First-principles data

Nb$_4$Co$_7$Cu (P2/m, No. 10), +0.5% [001] uniaxial strain | RPBE | N(E) within ~0.4 eV of E$_F$: 1.515 states/eV per atom
Pt$_3$Pd$_4$NiSi$_8$ (Pm, No. 6), -1.5% [100] uniaxial strain | r2SCAN | N(E) within ~0.4 eV of E$_F$: 0.242 states/eV per atom